{"compound": "CsSnCl5", "space_group": "P-1", "method": "r2SCAN+rVV10", "formation energy [eV/atom]": -1.63}
{"compound": "Cu3ScS3", "space_group": "P-31m", "method": "hybrid DFT (HSE06)", "calculated least direct gap [eV]": 2.17, "experimental value": "Cu3ScS3 (trigonal, P-3): band gap 1.86 eV (thermal gap from conductivity)"}
{"compound": "MnO (manganese monoxide)", "space_group": "P6_3/mmc", "method": "r2SCAN+U", "largest altermagnetic splitting [eV]": 0.17, "mean altermagnetic splitting [eV]": 0.021, "lead of the best altermagnetic order over the best other [meV per magnetic atom]": 0.2}
{"compound": "GdTh2O5F", "space_group": "P-3m1", "method": "DFT (r2SCAN)", "remark": "the magnetic order is undecided", "net magnetic moment [μB/atom]": 0.78}
{"compound": "AgTaO3 (silver tantalate)", "space_group": "R-3c", "method": "PBEsol, harmonic", "lowest optical phonon at Γ (negative if imaginary) by PBEsol [cm⁻¹]": 37, "highest phonon at Γ without the LO shift by PBEsol [cm⁻¹]": 900, "lowest phonon among the waves that double the cell (negative if imaginary) by PBEsol [cm⁻¹]": -8, "most imaginary phonon (negative, or 0 if there is none) by PBEsol [cm⁻¹]": -8, "top of the phonon spectrum by PBEsol [cm⁻¹]": 900}
{"compound": "Hf3Fe2Si3", "space_group": "Cmcm", "method": "DFT (r2SCAN)", "volume [Å³/atom]": 15.5}
{"compound": "ordered Ga0.5Al0.5GeTe", "space_group": "R3m", "system": "gap: HSE06, wavelength: 808, thickness: 500", "method": "r2SCAN with independent particles and HSE06's gap, at long wavelengths", "long-wave refractive index by independent particles": 3.06, "long-wave birefringence by independent particles": 0.221}
{"compound": "Tl2CdPdF6", "space_group": "Fm-3m", "method": "DFT (r2SCAN)", "largest atomic moment [μB]": 1.39, "magnetisation [T]": 0.00, "lead of parallel spins over the best other order [meV per magnetic atom]": -25.1}